At the rev-vdW-DF2 level, TlOH [No. 166] shows an exfoliation energy of 12.5 meV/Å².
At the r2SCAN+rVV10 level, NbS₂IBr [No. 2] shows an exfoliation energy of 14.1 meV/Å², a depth of a free layer's highest filled level below the vacuum's of 5.79 eV, a net moment of a free layer of 0 μB per nm², a calculated excess of a free layer's least direct gap over its band gap of 0.07 eV and a calculated excess of a free layer's band gap over the crystal's of 0.21 eV.
According to r2SCAN+rVV10, orthorhombic PdS₂ has an exfoliation energy of 26.3 meV/Å².
At the r2SCAN+rVV10 level, RhSCl [No. 186] shows an exfoliation energy of 18.8 meV/Å².
According to vdW-DF3-opt2, CsRbO [No. 166] has an exfoliation energy of 9.5 meV/Å².
According to r2SCAN+rVV10, ThOBr [No. 166] has an exfoliation energy of 14.0 meV/Å².
According to r2SCAN+rVV10, Na2Hf(OH)6 [R-3] has an exfoliation energy of 32.2 meV/Å², a depth of a free layer's highest filled level below the vacuum's of 5.89 eV, a net moment of a free layer of 0 μB per nm², a calculated excess of a free layer's least direct gap over its band gap of 0.00 eV and a calculated excess of a free layer's band gap over the crystal's of -0.38 eV.
At the r2SCAN+rVV10 level, HfGeTe4 [Cmc21] shows an exfoliation energy of 22.7 meV/Å².